amorphous In-Ga-Zn oxide (In:Ga:Zn = 1:4:1), O atom (bonded to 1 In and 2 Ga; 3.44 Å from the defect) at an O vacancy holding one H (charge -1; as H on metal; the missing O was bonded to 3 Ga; nearest metals Ga at 1.7 Å, Ga at 1.7 Å, Ga at 1.7 Å, Ga at 3.5 Å and Ga at 3.7 Å) | DFT (r2SCAN) (remark: such values missed their lab check; a learned potential made the glass; metals trap two of the electrons, and in HSE06 such forms are almost never as stable as charge +1) | oxygen-17 quadrupolar coupling C_Q 5.14 MHz | EFG asymmetry parameter η 0.31